Formula; Space group; Method; Remark; E_mix (ref. CdMgSSe and CdHgSSe, both P3m1) [meV per atom]
Cd4Mg3HgS4Se4; P3m1; DFT (PBE); doubtful: it includes the strain energy of another functional's geometry; 2.569